Calculated properties

an extra Mg atom in amorphous SnO2, charge +2, mean over cells by r2SCAN (remark: not checked against measurements; a learned potential made the glass) -> E$_{m}$ for migration 10 Å away from the lowest-energy site 2.81 eV
extra Be atom in porous organosilicate glass (SiCOH) with two methyl groups to three Si, q = 0, mean over supercells by HSE06 on r²SCAN geometries (remark: not checked against measurements; the glass is a bond-switching model; a saddle is unconfirmed; a lower path may be missing) -> E$_{m}$ for migration 10 Å away from the lowest-energy site 2.91 eV
Pt_i in amorphous Si$_{3}$N$_{4}$, q = 0, mean over supercells by HSE06 on r²SCAN geometries (remark: not checked against measurements; a learned potential made the glass; the guest binds to a flaw of the glass in some cells; a lower path may be missing; the glass settles at the lowest site, which raises the barrier) -> E$_{m}$ for migration 10 Å away from the lowest-energy site 3.81 eV
Co_i in a-SiCN:H ([H] = 21 at.%), q = 0, mean over supercells by r²SCAN+rVV10 on r²SCAN geometries (remark: not checked against measurements; the glass is a bond-switching model; the guest binds to a flaw of the glass in some cells; charge or spin leaves the guest in some cells; an electronic state is unsure) -> E$_{m}$ for migration 10 Å away from the lowest-energy site 2.52 eV
extra Cs atom in porous organosilicate glass (SiCOH) with two methyl groups to three Si, q = +1, mean over supercells by r²SCAN+rVV10 on r²SCAN geometries (remark: not checked against measurements; the glass is a bond-switching model; a saddle is unconfirmed) -> E$_{m}$ for migration 10 Å away from the lowest-energy site 0.62 eV
Rh_i in amorphous MgSiO$_{3}$, q = 0, mean over supercells by r²SCAN+rVV10 on r²SCAN geometries (remark: not checked against measurements; a learned potential made the glass) -> E$_{m}$ for migration 10 Å away from the lowest-energy site 1.82 eV
extra Ag atom in amorphous SiOₓ with x = 1.5, q = +1, mean over supercells by r²SCAN+rVV10 on r²SCAN geometries (remark: not checked against measurements; the glass is a bond-switching model) -> E$_{m}$ for migration 10 Å away from the lowest-energy site 0.45 eV
an extra Rh atom in amorphous SrTiO3, charge +1, mean over cells by DD-PBE0 on r²SCAN geometries (remark: not checked against measurements; a learned potential made the glass) -> E$_{m}$ for migration 10 Å away from the lowest-energy site 2.56 eV
Co_i in amorphous MgSiO$_{3}$, q = +1, mean over supercells by DD-PBE0 on r²SCAN geometries (remark: not checked against measurements; a learned potential made the glass) -> E$_{m}$ for migration 10 Å away from the lowest-energy site 1.71 eV
an extra Mo atom in amorphous As2Se3, charge +1, mean over cells by PBEsol on r²SCAN geometries (remark: the same calculation in r2SCAN missed its lab check; a learned potential made the glass; a saddle is unconfirmed; the guest binds to a flaw of the glass in some cells; a lower path may be missing) -> E$_{m}$ for migration 10 Å away from the lowest-energy site 2.24 eV
an extra Ge atom in amorphous AlN, charge 0, mean over cells by PBEsol on r²SCAN geometries (remark: not checked against measurements; a learned potential made the glass; a lower path may be missing) -> E$_{m}$ for migration 10 Å away from the lowest-energy site 3.88 eV
an extra Mo atom in amorphous Zn2SiO4, charge +3, mean over cells by PBEsol on r²SCAN geometries (remark: not checked against measurements; a learned potential made the glass) -> E$_{m}$ for migration 10 Å away from the lowest-energy site 2.98 eV
extra Sc atom in fluorosilicate glass (SiOF) with 7% F, q = +1, mean over supercells by DD-PBE0 on r²SCAN geometries (remark: not checked against measurements; the glass is a bond-switching model; a lower path may be missing; an electronic state is unsure) -> E$_{m}$ for migration 10 Å away from the lowest-energy site 3.13 eV
K_i in amorphous HfAl$_{2}$O$_{5}$, q = +1, mean over supercells by DD-PBE0 on r²SCAN geometries (remark: not checked against measurements; a learned potential made the glass; the glass settles at the lowest site, which raises the barrier; a lower path may be missing) -> E$_{m}$ for migration 10 Å away from the lowest-energy site 3.56 eV
Ti_i in amorphous Al$_{3}$O$_{3}$N, q = 0, mean over supercells by PBEsol on r²SCAN geometries (remark: not checked against measurements; a learned potential made the glass; charge or spin leaves the guest in some cells) -> E$_{m}$ for migration 10 Å away from the lowest-energy site 2.84 eV
an extra Co atom in amorphous TiSi2O6, charge +2, mean over cells by r²SCAN+rVV10 on r²SCAN geometries (remark: not checked against measurements; a learned potential made the glass) -> E$_{m}$ for migration 10 Å away from the lowest-energy site 1.48 eV
Ni_i in amorphous HfSiO$_{4}$, q = +1, mean over supercells by PBEsol on r²SCAN geometries (remark: not checked against measurements; a learned potential made the glass) -> E$_{m}$ for migration 10 Å away from the lowest-energy site 1.11 eV
Cr_i in a-SiCN:H ([H] = 39 at.%), q = 0, mean over supercells by DD-PBE0 on r²SCAN geometries (remark: not checked against measurements; the glass is a bond-switching model; a lower path may be missing; a saddle is unconfirmed) -> E$_{m}$ for migration 10 Å away from the lowest-energy site 2.65 eV
an extra Co atom in amorphous Al2SiO5, charge +2, mean over cells by DD-PBE0 on r²SCAN geometries (remark: not checked against measurements; a learned potential made the glass) -> E$_{m}$ for migration 10 Å away from the lowest-energy site 2.49 eV
an extra Zn atom in amorphous La2Si2O7, charge +2, mean over cells by PBEsol on r²SCAN geometries (remark: not checked against measurements; a learned potential made the glass; a lower path may be missing) -> E$_{m}$ for migration 10 Å away from the lowest-energy site 2.34 eV
isolated Ir atom dissolved interstitially in a-C:H (H atomic fraction 36%), q = 0, mean over supercells by DD-PBE0 on r²SCAN geometries (remark: not checked against measurements; the glass is a bond-switching model; charge or spin leaves the guest in some cells; a saddle is unconfirmed; a lower path may be missing) -> E$_{m}$ for migration 10 Å away from the lowest-energy site 3.57 eV
Pt_i in a-SiN:H ([H] = 20 at.%), q = 0, mean over supercells by r²SCAN+rVV10 on r²SCAN geometries (remark: not checked against measurements; the glass is a bond-switching model) -> E$_{m}$ for migration 10 Å away from the lowest-energy site 3.40 eV
an extra Mg atom in amorphous La2O3, charge +2, mean over cells by r²SCAN+rVV10 on r²SCAN geometries (remark: not checked against measurements; a learned potential made the glass; may be too low, as a lower state was found; a lower path may be missing) -> E$_{m}$ for migration 10 Å away from the lowest-energy site 3.09 eV
amorphous SiO$_{2}$ (densified) containing one interstitial La atom, q = +1, mean over supercells by r2SCAN (remark: not checked against measurements; the glass is a bond-switching model) -> E$_{m}$ for migration 10 Å away from the lowest-energy site 3.20 eV